Calculated properties

WMo3Te8 [Pmm2], -1% uniaxial strain along [001] by rev-vdW-DF2 -> average volume per atom 25.2 Å^3/atom
rhombohedral SnSb7 [#160] by SevenNet-0 (machine-learned potential) -> average volume per atom 32.1 Å^3/atom